Simulation summary

harmonic phonons in HSE06 (as a correction to r2SCAN's) gives Ba₂ZnTeO₆ [R-3m, No. 166] (element: Ba) a lowest optical phonon at Γ (negative if imaginary) by HSE06 of -56 cm⁻¹, a highest phonon at Γ without the LO shift by HSE06 of 778 cm⁻¹, a lowest phonon among the waves that double the cell (negative if imaginary) by HSE06 of -55 cm⁻¹, a most imaginary phonon (negative, or 0 if there is none) by HSE06 of -56 cm⁻¹ and a top of the phonon spectrum by HSE06 of 780 cm⁻¹.

r2SCAN, quasi-harmonic to first order predicts that TaNi4Al3 [Im-3m] has a mean linear thermal expansion at 300 K by r2SCAN of 11.78 10⁻⁶/K, a mean linear thermal expansion from 300 to 1000 K by r2SCAN of 12.6 10⁻⁶/K, a mean Grüneisen parameter at 300 K by r2SCAN of 2.15 and a thermal pressure coefficient at 300 K by r2SCAN of 6.57 MPa/K.